{"formula": "hexagonal GaTe", "sg": "#194", "case": "p-type transport", "xc": "PBEsol on HSE06 bands with spin–orbit coupling", "carrier drift mobility in the a direction at 300 K [cm²/(V s)]": 220, "300 K charge-carrier drift mobility parallel to the c-axis [cm²/(V s)]": 730}
{"formula": "wurtzite MgTe", "sg": "#186", "case": "p-type transport", "xc": "PBEsol on HSE06 bands with spin–orbit coupling", "drift mobility μd at T = 300 K [cm²/(V s)]": 29, "weighted mobility μw at 300 K [cm²/(V s)]": 55, "D(300 K) [cm²/s]": 0.75, "transport lifetime τtr at 300 K [fs]": 18, "relative contribution of the acoustic branches to electrical resistivity (nearest 5%)": 15, "conductivity effective mass at 300 K [mₑ]": 1.1}
{"formula": "chalcopyrite AlCuS2", "sg": "#122", "case": "n-type carriers", "xc": "PBEsol on HSE06 bands", "carrier drift mobility in the a direction at 300 K [cm²/(V s)]": 400, "300 K charge-carrier drift mobility parallel to the c-axis [cm²/(V s)]": 270}
{"formula": "rock-salt BaO", "case": "p-type transport", "xc": "PBEsol on HSE06 bands with spin–orbit coupling", "remark": "The power factor isn't converged with the carriers' mesh of wavevectors", "drift mobility μd at T = 300 K [cm²/(V s)]": 11, "weighted mobility μw at 300 K [cm²/(V s)]": 64, "D(300 K) [cm²/s]": 0.28, "transport lifetime τtr at 300 K [fs]": 6.8, "relative contribution of the acoustic branches to electrical resistivity (nearest 5%)": 5, "conductivity effective mass at 300 K [mₑ]": 1.0}
{"formula": "cadmoselite (CdSe)", "case": "p-type transport", "xc": "PBEsol on HSE06 bands with spin–orbit coupling", "carrier drift mobility in the a direction at 300 K [cm²/(V s)]": 52, "300 K charge-carrier drift mobility parallel to the c-axis [cm²/(V s)]": 40}
{"formula": "Bi2O2Se", "sg": "#139", "case": "p-type transport", "xc": "PBEsol on HSE06 bands with spin–orbit coupling", "remark": "The mobility isn't shown to be converged with the carriers' mesh of wavevectors; Its two meshes differ by a factor of 1.5 or more, so the mobility and what follows from it may be far off; The power factor isn't converged with the carriers' mesh of wavevectors", "drift mobility μd at T = 300 K [cm²/(V s)]": 22, "weighted mobility μw at 300 K [cm²/(V s)]": 170, "D(300 K) [cm²/s]": 0.57, "transport lifetime τtr at 300 K [fs]": 15, "conductivity effective mass at 300 K [mₑ]": 1.2, "total DOS mass md* at T = 300 K [mₑ]": 4.0}
{"formula": "4H-CSi", "case": "p-type transport", "xc": "PBEsol on HSE06 bands with spin–orbit coupling", "carrier drift mobility in the a direction at 300 K [cm²/(V s)]": 130, "300 K charge-carrier drift mobility parallel to the c-axis [cm²/(V s)]": 120}
{"formula": "InS", "sg": "#58", "case": "n-type carriers", "xc": "PBEsol on HSE06 bands", "carrier drift mobility in the a direction at 300 K [cm²/(V s)]": 56, "μ_drift (∥ b, 300 K) [cm²/(V s)]": 160, "300 K charge-carrier drift mobility parallel to the c-axis [cm²/(V s)]": 88}
{"formula": "α-quartz SiO2", "sg": "P3221", "case": "electrons", "xc": "PBEsol on HSE06 bands", "drift mobility μd at T = 300 K [cm²/(V s)]": 130, "weighted mobility μw at 300 K [cm²/(V s)]": 46, "D(300 K) [cm²/s]": 3.4, "transport lifetime τtr at 300 K [fs]": 38, "relative contribution of the acoustic branches to electrical resistivity (nearest 5%)": 5, "conductivity effective mass at 300 K [mₑ]": 0.50}
{"formula": "zinc-blende BP", "sg": "#216", "case": "p-type transport", "xc": "PBEsol on HSE06 bands with spin–orbit coupling", "drift mobility μd at T = 300 K [cm²/(V s)]": 1100, "weighted mobility μw at 300 K [cm²/(V s)]": 940, "D(300 K) [cm²/s]": 28, "transport lifetime τtr at 300 K [fs]": 270, "relative contribution of the acoustic branches to electrical resistivity (nearest 5%)": 55, "conductivity effective mass at 300 K [mₑ]": 0.44}
{"formula": "gamma-GaSe", "sg": "R3m", "case": "holes", "xc": "PBEsol on HSE06 bands with spin–orbit coupling", "drift mobility μd at T = 300 K [cm²/(V s)]": 130, "weighted mobility μw at 300 K [cm²/(V s)]": 62, "D(300 K) [cm²/s]": 3.4, "transport lifetime τtr at 300 K [fs]": 27, "relative contribution of the acoustic branches to electrical resistivity (nearest 5%)": 20, "conductivity effective mass at 300 K [mₑ]": 0.38}
{"formula": "beta-O3Te", "case": "p-type transport", "xc": "PBEsol on HSE06 bands", "remark": "At their thermal speed the carriers would travel less than 0.5 nm between collisions, so transport in bands, which the calculation assumes, doesn't hold", "carrier drift mobility in the a direction at 300 K [cm²/(V s)]": 3.3, "300 K charge-carrier drift mobility parallel to the c-axis [cm²/(V s)]": 5.3}
{"formula": "Sn3GeO8", "sg": "Immm", "case": "holes", "xc": "PBEsol on HSE06 bands", "drift mobility μd at T = 300 K [cm²/(V s)]": 21, "weighted mobility μw at 300 K [cm²/(V s)]": 37, "D(300 K) [cm²/s]": 0.54, "transport lifetime τtr at 300 K [fs]": 18, "relative contribution of the acoustic branches to electrical resistivity (nearest 5%)": 5, "conductivity effective mass at 300 K [mₑ]": 1.5}
{"formula": "rock-salt OSr", "case": "p-type transport", "xc": "PBEsol on HSE06 bands with spin–orbit coupling", "remark": "The power factor isn't converged with the carriers' mesh of wavevectors", "drift mobility μd at T = 300 K [cm²/(V s)]": 8.1, "weighted mobility μw at 300 K [cm²/(V s)]": 45, "D(300 K) [cm²/s]": 0.21, "transport lifetime τtr at 300 K [fs]": 7.8, "relative contribution of the acoustic branches to electrical resistivity (nearest 5%)": 10, "conductivity effective mass at 300 K [mₑ]": 1.7}
{"formula": "3R-MoS2", "sg": "R3m", "case": "holes", "xc": "PBEsol on HSE06 bands", "remark": "The mobility isn't shown to be converged with the carriers' mesh of wavevectors", "drift mobility μd at T = 300 K [cm²/(V s)]": 340, "weighted mobility μw at 300 K [cm²/(V s)]": 200, "D(300 K) [cm²/s]": 8.8, "transport lifetime τtr at 300 K [fs]": 140, "conductivity effective mass at 300 K [mₑ]": 0.71, "total DOS mass md* at T = 300 K [mₑ]": 0.70}
{"formula": "cubic GaN", "case": "p-type transport", "xc": "PBEsol on HSE06 bands with spin–orbit coupling", "drift mobility μd at T = 300 K [cm²/(V s)]": 95, "weighted mobility μw at 300 K [cm²/(V s)]": 360, "D(300 K) [cm²/s]": 2.5, "transport lifetime τtr at 300 K [fs]": 54, "relative contribution of the acoustic branches to electrical resistivity (nearest 5%)": 40, "conductivity effective mass at 300 K [mₑ]": 1.0}
{"formula": "ordered Mg0.125Zn0.875Se", "sg": "#216", "case": "n-type carriers", "xc": "PBEsol on HSE06 bands", "drift mobility μd at T = 300 K [cm²/(V s)]": 660, "weighted mobility μw at 300 K [cm²/(V s)]": 35, "D(300 K) [cm²/s]": 17, "transport lifetime τtr at 300 K [fs]": 56, "relative contribution of the acoustic branches to electrical resistivity (nearest 5%)": 0.00, "conductivity effective mass at 300 K [mₑ]": 0.15}
{"formula": "2H delafossite AgAlO2", "case": "p-type transport", "xc": "PBEsol on HSE06 bands", "carrier drift mobility in the a direction at 300 K [cm²/(V s)]": 6.4, "300 K charge-carrier drift mobility parallel to the c-axis [cm²/(V s)]": 6.1}
{"formula": "ordered Cd0.75Zn0.25Te", "sg": "#215", "case": "p-type transport", "xc": "PBEsol on HSE06 bands with spin–orbit coupling", "drift mobility μd at T = 300 K [cm²/(V s)]": 110, "weighted mobility μw at 300 K [cm²/(V s)]": 84, "D(300 K) [cm²/s]": 2.8, "transport lifetime τtr at 300 K [fs]": 35, "relative contribution of the acoustic branches to electrical resistivity (nearest 5%)": 10, "conductivity effective mass at 300 K [mₑ]": 0.55}
{"formula": "ordered Ga0.5Al0.5N", "sg": "#26", "case": "n-type carriers", "xc": "PBEsol on HSE06 bands", "drift mobility μd at T = 300 K [cm²/(V s)]": 930, "weighted mobility μw at 300 K [cm²/(V s)]": 130, "D(300 K) [cm²/s]": 24, "transport lifetime τtr at 300 K [fs]": 140, "relative contribution of the acoustic branches to electrical resistivity (nearest 5%)": 30, "conductivity effective mass at 300 K [mₑ]": 0.27}
{"formula": "ferroelectric LiO3Ta", "sg": "#161", "case": "p-type transport", "xc": "PBEsol on HSE06 bands with spin–orbit coupling", "carrier drift mobility in the a direction at 300 K [cm²/(V s)]": 5.7, "300 K charge-carrier drift mobility parallel to the c-axis [cm²/(V s)]": 4.5}
{"formula": "rutile O2Sn", "case": "p-type transport", "xc": "PBEsol on HSE06 bands", "carrier drift mobility in the a direction at 300 K [cm²/(V s)]": 20, "300 K charge-carrier drift mobility parallel to the c-axis [cm²/(V s)]": 20}
{"formula": "CuAu-ordered GaAlAs2", "sg": "P-4m2", "case": "electrons", "xc": "PBEsol on HSE06 bands with spin–orbit coupling", "carrier drift mobility in the a direction at 300 K [cm²/(V s)]": 1600, "300 K charge-carrier drift mobility parallel to the c-axis [cm²/(V s)]": 1700}
{"formula": "orthorhombic MgSiN2", "sg": "Pna21", "case": "holes", "xc": "PBEsol on HSE06 bands", "carrier drift mobility in the a direction at 300 K [cm²/(V s)]": 18, "μ_drift (∥ b, 300 K) [cm²/(V s)]": 24, "300 K charge-carrier drift mobility parallel to the c-axis [cm²/(V s)]": 31}